Calculated properties

Crystal, Symmetry, Theory, Volume [Å³/atom]
Nb₂ZrBa₃O₉, #194, HSE, 14.5